Simulation summary

DFT-r2SCAN gives Sc2Ni2Ga (space group C2/c, no. 15) an E_f of -0.61 eV/atom.
DFT-r2SCAN gives Sc2CrTeO8 (space group Cmmm) an average Bader volume per Sc atom of 8.2 Å³, an average Bader volume per Cr atom of 7.3 Å³, an average Bader volume per Te atom of 8.6 Å³ and an average Bader volume per O atom of 12.9 Å³.
r2SCAN+U+rVV10 shifted to the HSE06 gap predicts that Tl2MnBr3Cl (space group Immm, no. 71) has a zero-frequency electronic refractive index of 2.07, a high-frequency dielectric constant ε∞ of 4.31, a n at 589 nm of 2.15, a static electronic birefringence of 0.054, a birefringence at 589 nm of 0.062 and an Abbe value of 20.
DFT-r2SCAN gives PaSi2 (space group P6/mmm, no. 191) a hyperbolic bandwidth of 0.00 eV and a mean imaginary dielectric constant ε₂ due to interband transitions at wavelengths of 800 to 2500 nm of 46.
r2SCAN+U predicts that Sr2CuFeO6 (space group Fm-3m) has a calculated bandgap of 0.00 eV.
DFT-r2SCAN predicts that TiNi9Si2 (space group P4/mmm, no. 123) has an E_f of -0.44 eV/atom.
r2SCAN+U predicts that SrMoF6 (space group R-3) has a 15 component of the elastic stiffness tensor in Voigt notation of -4.3 GPa.
DFT-r2SCAN predicts that PdSn5As4 (space group I4/mmm, no. 139) has an imaginary part of the dielectric constant due to interband transitions at 3 eV of 13 and an imaginary part of the dielectric constant due to interband transitions at 5 eV of 3.0.
DFT-r2SCAN predicts that Na5Zr2F13 (space group C2/m) has a 46 component of the elastic stiffness tensor in Voigt notation of 4.2 GPa.
DFT-r2SCAN predicts that MnCo2Zn (space group P4/mmm, no. 123) has a largest magnetic moment from the spin density integrated over an atomic sphere of 2.93 μB.
DFT-r2SCAN gives SrAl2(PO4)2F2 (space group P2_12_12_1, no. 19) an energy above hull (E_hull) of 0.0 meV atom⁻¹, an energy of cohesion of 5.85 eV/atom and a theoretical density of 3.58 g cm⁻³. When SrAl2(PO4)2F2 (orthorhombic) is measured, the density is 3.59 g/cm³ (calculated from X-ray cell).
DFT-r2SCAN predicts that LaCo2B6 (space group Immm, no. 71) has an abs. cross section per particle volume (small sphere in water, 400–700 nm) of 15 μm²/μm³ and an abs. cross section per particle volume (small sphere in water, 700–1350 nm) of 5.1 μm²/μm³.